With ωB97M-V/C-PCM//B3LYP-D4, we obtain for the aqueous cleavage of the Ge-Ge bond of Ge(OGeH3)2(GeH3)-GeH3 (a cluster model of germanium under its native oxide) by F⁻ (3 further explicit waters, etchant at 1 mol/L, direct path with no adduct) (remark: this method missed its lab check; no saddle was found, so a constrained structure stands in for it) a Gibbs energy at 25 °C of transition state 1 (Ge–F formation with Ge–Ge scission) with respect to the infinitely separated reactants of 113.4 kJ/mol.

With LAK on r2SCAN geometries, we obtain for the nearest metal to an H on metal at an O vacancy holding two H (charge 0) in amorphous In-Zn mixed oxide with a molar In-to-Zn ratio of 2:1 (remark: such values missed their lab check, which had only other elements; a learned potential made the glass; some sites aren't minima in HSE06; some sites include a lasting rearrangement of the glass) a 12-site mean of the magnitude of C_Q = eQV_zz/h for In-115 where the atom in question is In of 239 MHz, a min abs(C_Q) for ¹¹⁵In over 12 sites where that atom is In of 65 MHz, a maximum magnitude of the ¹¹⁵In quadrupolar coupling constant C_Q over 12 In sites of 393 MHz, a standard deviation (1σ) of the magnitude of the ¹¹⁵In quadrupolar coupling constant C_Q over 12 In sites of 99 MHz, an average of abs(C_Q) for indium-115 over the 6 sites where it is bound to 4 O and 1 H of 205 MHz and an average of abs(C_Q) for indium-115 over the 5 sites where it is bound to 5 O and 1 H of 306 MHz.

With r2SCAN+rVV10, we obtain for the reaction HCl(g) → Cl(surface) + 1/2 H2(g) on initially bare ZrN(100), after adsorbing 19.1 Cl per nm² (0.84 nm² cell) (remark: not checked against measurements; a rebuilt layer, which a real surface needn't reach; its electronic state is in doubt; the slab may be too thin) a ΔE$_{r}$ averaged over coverage from 0 to this value of -1.54 eV.

With HSE06 (relaxed in HSE06), we obtain for interstitial H in amorphous In2O3 (in cells of 150 atoms) (150-atom sample no. 3) (remark: a learned potential made the glass; not checked against measurements; the RPA puts such levels lower in energy) a charge transition level ε(+1/-1) below the CBM using the lowest-energy site of each charge state (-1 state restricted to the hydride) of -1.55 eV and a +1/-1 transition level depth below the conduction band edge, from the global-minimum site of each charge state of -1.49 eV.